crystal  symmetry  functional  formation energy [eV per atom]
ordered Ba0.5Ca0.5YF5  Cc  r²SCAN+rVV10  -4.4